formula, case, method, remark, result
Ta(CH3O)4 adsorbed on N-terminated ε-TaN(10-11), -, optB88-vdW//rev-vdW-DF2, the same calculation in rev-vdW-DF2 missed its lab check, "formation energy referenced to solid Ta and gas-phase CH₄, H₂O and H₂ -3.37 eV"
O interstitial in amorphous In-Ga-Zn-O (In:Ga:Zn = 3:1:1), "at a site where it rests at charge 0 as a peroxide ion, with O bonded to Zn at 2.00 Å, In at 2.19 Å, In at 2.21 Å, and O bonded to In at 2.33 Å, In at 2.42 Å, Zn at 2.50 Å, In at 2.55 Å, Fermi level at the conduction band minimum, against ½O2", HISS, "a learned potential made the glass; not checked against measurements, and a related check on crystals missed; one site in one model", E^f (q = 0) 0.96 eV; E^f (q = -2) -1.64 eV